Computed values

LuCdSn in I4/mmm, #139; r2SCAN meta-GGA; wavelength of the dip in reflectivity: 670 nm; reflectance at the dip: 47 %
CaRh6Sb4 in P-6m2, #187; r2SCAN meta-GGA; wavelength of the dip in reflectivity: 650 nm; reflectance at the dip: 49 %
V5Mn4Ir in P4/mmm; r2SCAN meta-GGA; wavelength of the dip in reflectivity: 460 nm; reflectance at the dip: 49 %
MgZr3N in Pm-3m, #221; r2SCAN meta-GGA; wavelength of the dip in reflectivity: 590 nm; reflectance at the dip: 45 %
AgHf4N3 in R-3m, #166; r2SCAN meta-GGA; wavelength of the dip in reflectivity: 510 nm; reflectance at the dip: 58 %
AcNiGa2 in Cmmm, #65; r2SCAN meta-GGA; wavelength of the dip in reflectivity: 460 nm; reflectance at the dip: 42 %
cubic FeGe; r2SCAN meta-GGA; wavelength of the dip in reflectivity: 400 nm; reflectance at the dip: 46 %
Li3Hg in Fm-3m; r2SCAN meta-GGA; wavelength of the dip in reflectivity: 400 nm; reflectance at the dip: 36 %
La3Pd4 in Cmcm; r2SCAN meta-GGA; wavelength of the dip in reflectivity: 430 nm; reflectance at the dip: 40 %
SrNi2P in R-3m, #166; r2SCAN meta-GGA; wavelength of the dip in reflectivity: 520 nm; reflectance at the dip: 40 %
YZrRh in Pnma, #62; r2SCAN meta-GGA; wavelength of the dip in reflectivity: 520 nm; reflectance at the dip: 42 %
LaIrSn in Pnma; r2SCAN meta-GGA; wavelength of the dip in reflectivity: 560 nm; reflectance at the dip: 42 %
Y3Ru2Ag in P4/mmm, #123; r2SCAN meta-GGA; wavelength of the dip in reflectivity: 410 nm; reflectance at the dip: 38 %
MgIn4SnS8 in R3m, #160; r2SCAN meta-GGA; wavelength of the dip in reflectivity: 390 nm; reflectance at the dip: 25 %
LaScNi4Ga2 in P-6m2, #187; r2SCAN meta-GGA; wavelength of the dip in reflectivity: 650 nm; reflectance at the dip: 49 %
Sc2RhCu in Pmma, #51; r2SCAN meta-GGA; wavelength of the dip in reflectivity: 410 nm; reflectance at the dip: 29 %
YSnS in P4/nmm, #129; r2SCAN meta-GGA; wavelength of the dip in reflectivity: 490 nm; reflectance at the dip: 30 %
Ir6Zn5Sn in Immm; r2SCAN meta-GGA; wavelength of the dip in reflectivity: 670 nm; reflectance at the dip: 43 %
Sc4Rh5Cu in P4/mmm, #123; r2SCAN meta-GGA; wavelength of the dip in reflectivity: 430 nm; reflectance at the dip: 37 %
Rh6Zn5Ga in Cmmm, #65; r2SCAN meta-GGA; wavelength of the dip in reflectivity: 620 nm; reflectance at the dip: 45 %
Ca2Zn3Al in Cm, #8; r2SCAN meta-GGA; wavelength of the dip in reflectivity: 700 nm; reflectance at the dip: 62 %
YFe4P12 in Im-3, #204; r2SCAN meta-GGA; wavelength of the dip in reflectivity: 480 nm; reflectance at the dip: 44 %
BaTiSe3 in Cmc21, #36; r2SCAN+rVV10; wavelength of the dip in reflectivity: 500 nm; reflectance at the dip: 29 %
BaSrCa2Pt in P4/mmm, #123; r2SCAN meta-GGA; wavelength of the dip in reflectivity: 530 nm; reflectance at the dip: 42 %